Calculated properties

| compound | space group | system | method | remark | b(⁶¹Ni) (A∥ = a_iso + 2b) [MHz] |
|---|---|---|---|---|---|
| hexagonal La2O3 | P-3m1 | Ni on La's site, charge +1, spin 2, about Cs symmetry, nucleus: Ni with 4 O at 1.86 to 1.93 Å, part of the defect and with the most spin | r2SCAN on HSE06 geometries | transition-metal guests' couplings missed their lab check; a lower, rearranged state exists; the orbital term is left out, and may be large | 13.0 |
| rutile GeO2 | P42/mnm | Ni-on-Ge substitution (Ni_Ge), charge -1, spin 1/2, about D2h symmetry, nucleus: Ni with 6 O at 1.88 to 2.00 Å, part of the defect and with the most spin | PBEsol on HSE06 geometries | transition-metal guests' couplings missed their lab check; the orbital term is left out, and may be large | -69.8 |